Calculated properties

Q: What does a mean-field microkinetic model on r2SCAN+rVV10//rev-vdW-DF2 (worse than guessing on published processes) give for thermal ALD of TiN on N/Ti-terminated TiN(100) from TiCpCl3, then H2, then NH3 (doses: 10 Pa for 2 s then 100 Pa for 10 s then 100 Pa for 10 s, with 5 s purges) (remark: this model missed its lab check; the model lacks some of a nitride's states, so a lack of growth may be false; the model has no sink for the precursor's carbon, so any that stays limits growth; no growth of TiN; that may be false, as this functional puts deposition too far uphill)?
A: The net growth per cycle (GPC) of N at 100 °C is 0.00 atoms/nm², the net growth per cycle (GPC) of Ti at 100 °C is 0.00 atoms/nm², the net growth per cycle (GPC) of N at 200 °C is 0.00 atoms/nm², the net growth per cycle (GPC) of Ti at 200 °C is 0.00 atoms/nm², the net growth per cycle (GPC) of N at 300 °C is 0.00 atoms/nm² and the net growth per cycle (GPC) of Ti at 300 °C is 0.00 atoms/nm².